| Formula | Space group | System | Theory | Remark | Result |
|---|---|---|---|---|---|
| TaNbVWTe$_{8}$ | Cm | - | r²SCAN+rVV10 | - | ρ$_{calc}$ 7.896 g/cm3; average nearest-neighbor distance ⟨d$_{NN}$⟩ 2.741 Å; lattice parameter a 28.65 Å; lattice parameter b 3.651 Å; c lattice constant 6.304 Å; cell angle beta (conventional cell) 102.7 ° |
| AlB2-type VB$_{2}$ | - | point defect Br$_\text{B}$, 1 of 16 replaced | PBEsol | doubtful: the cell isn't fully relaxed | density of electronic states g(E) within roughly 0.4 eV on either side of the Fermi level 0.490 states/eV per atom |
| PdCu$_{3}$ | P6$_{3}$/mmc | - | r2SCAN | - | lattice parameter a 5.205 Å; c lattice constant 4.222 Å; ρ$_{calc}$ 9.960 g/cm3; average nearest-neighbor distance ⟨d$_{NN}$⟩ 2.559 Å; separation of the closest pair of atoms 2.545 Å |
| PtSiS | Pca2$_{1}$ | (100) face, 5.8 Å thick film | PBEsol | - | average nearest-neighbor distance ⟨d$_{NN}$⟩ 2.227 Å; separation of the film's two opposite outermost atomic planes 4.134 Å; separation of the closest pair of atoms 2.167 Å |
| SrAl$_{2}$As$_{2}$ | P6$_{3}$/mmc | neutral point defect Sr$_\text{i}$, 40-atom supercell, referenced to the pure elements | LDA | doubtful: it includes the strain energy of another functional's geometry | E$_{form}$ 0.0 eV |
| Mg$_{3}$TiRh$_{4}$ | P4/mmm | - | optB88-vdW | - | density of electronic states g(E) within roughly 0.4 eV on either side of the Fermi level 0.401 states/eV per atom |
| In$_{3}$Sn | P4/mmm | neutral point defect v$_\text{In}$ (site 1 of 2), In-rich case, periodic cell with 32 atoms | HSE06 | doubtful: it includes the strain energy of another functional's geometry | E$_{form}$ 0.4 eV |
| Sc$_{3}$VO$_{6}$ | R$\bar{3}$ | point defect Hf$_\text{V}$ (site 2 of 2), 1 of 4 replaced | HSE06 | doubtful: it includes the strain energy of another functional's geometry | substitution energy E$_{sub}$ -1.5 eV |
| Pd$_{3}$Ge$_{4}$ | R$\bar{3}$m | point defect Cd$_\text{Pd}$ (next to 7 Ge and 1 Pd), 1 of 12 replaced | vdW-DF-cx | - | density of electronic states g(E) within roughly 0.4 eV on either side of the Fermi level 0.397 states/eV per atom |
| Co$_{5}$Ni$_{4}$ | I4/mmm | - | r2SCAN | - | density of electronic states g(E) within roughly 0.4 eV on either side of the Fermi level 0.937 states/eV per atom; spin polarization around the Fermi energy -71.83 %; max. atomic spin moment m$_{s}$ 1.968 μ_B |
| ScAgSn | P6$_{3}$mc | point defect In$_\text{Sn}$, 1 of 12 replaced | BEEF-vdW | doubtful: it includes the strain energy of another functional's geometry | substitution energy E$_{sub}$ 0.5 eV |
| Ag$_{2}$In | P$\bar{6}$2m | point defect Al$_\text{In}$ (site 1 of 2), 1 of 9 replaced | r2SCAN | - | substitution energy E$_{sub}$ 0.0 eV |
| CoPTe | P2$_{1}$3 | - | r2SCAN | - | electron effective mass m* 2.61 m_0 |
| BaRuIn$_{3}$ | R$\bar{3}$m | point defect Ir$_\text{Ru}$, 1 of 7 replaced | HSE06 | - | density of electronic states g(E) within roughly 0.4 eV on either side of the Fermi level 0.462 states/eV per atom |
| beta-Ga$_{2}$O$_{3}$ | C2/m | point defect Zr$_\text{Ga}$ (4-fold site), 1 of 12 replaced | MS1 | doubtful: it includes the strain energy of another functional's geometry | substitution energy E$_{sub}$ -1.8 eV |
| MgPd3P | P21/m | (010) surface, 3.9 Å film | HSE06 | doubtful: it includes the strain energy of another functional's geometry | surface formation energy 0.9 J m⁻² |
| K$_{2}$N$_{2}$Cl | - | (010)-oriented film, thickness: approx. 8 Å, indexing: ordered cell, substitution: Cs for outermost K | r2SCAN | - | vacuum work function 0.9 eV |
| CsCl-type ScPd | - | point defect Cd$_\text{Pd}$, 1 of 16 replaced | PBEsol | - | density of electronic states g(E) within roughly 0.4 eV on either side of the Fermi level 0.730 states/eV per atom |
| Ti$_{10}$Sn$_{7}$ | P$\bar{3}$1m | - | TM | - | density of electronic states g(E) within roughly 0.4 eV on either side of the Fermi level 0.877 states/eV per atom |
| KCu$_{2}$TaSe$_{4}$ | Pm | neutral point defect O$_\text{i}$, 32-atom supercell, referenced to the pure elements | PBEsol | - | E$_{form}$ -1.3 eV |
| TiCuGeSi | P4/nmm | - | HSE06 | doubtful: it includes the strain energy of another functional's geometry | E$_{f}$ -0.4 eV/atom |
| TaCoSi | Pnma | - | LDA | - | density of electronic states g(E) within roughly 0.4 eV on either side of the Fermi level 0.472 states/eV per atom |
| MgZn$_{4}$Se$_{4}$Te | Imm2 | - | LDA | - | m$_{h}$* (harmonic average over directions) 0.268 m_0 |
| CsK$_{2}$Br$_{3}$ | Immm | (010) face, 3.4 Å thick film | HISS | - | electron affinity (EA) 1.2 eV |
| LaIr$_{2}$CoAl$_{4}$ | R$\bar{3}$m | neutral point defect v$_\text{Al}$ (4-fold site), 32-atom simulation cell | r²SCAN+SOC | - | density of electronic states g(E) within roughly 0.4 eV on either side of the Fermi level 0.483 states/eV per atom |
| Hg4Mg6S2TeSe7 | Pm | - | r2SCAN | doubtful: the gap is so narrow that the bands may be crossed or inverted | theoretical E$_{gap}$ 0.1 eV |
| RuRh$_{2}$Pt | I4/mmm | (100) face, 5.7 Å thick film | r²SCAN+SOC | - | vacuum work function 5.0 eV |
| SnGe$_{3}$ | Cmcm | (001) face, H-terminated 4.2 Å slab | HSE06 | doubtful: it includes the strain energy of another functional's geometry | E$_{surf}$ with the bulk solid and H$_{2}$ molecules as reference states 0.304 J m⁻² |
| Fe$_{5}$Ni | C2/m | - | PBEsol+SOC | not the ground state | density of electronic states g(E) within roughly 0.2 eV on either side of the Fermi level 1.517 states/eV per atom; max. atomic spin moment m$_{s}$ 1.279 μ_B; max. abs. orbital moment on a single atom 0.035 μ_B |
| RbAuSeS2 | C2/c | - | r2SCAN | - | electron effective mass m* 0.61 m_0 |
| D019 Ti$_{3}$Sn | P6$_{3}$/mmc | - | HSE06 | - | density of electronic states g(E) within roughly 0.4 eV on either side of the Fermi level 0.780 states/eV per atom |
| SrCo$_{2}$Ga$_{2}$ | P4/nmm | (100) face, 8.3 Å thick film | PBEsol | - | density of electronic states g(E) within roughly 0.2 eV on either side of the Fermi level 0.829 states/eV per atom; spin polarization around the Fermi energy -38.98 %; max. atomic spin moment m$_{s}$ 1.238 μ_B |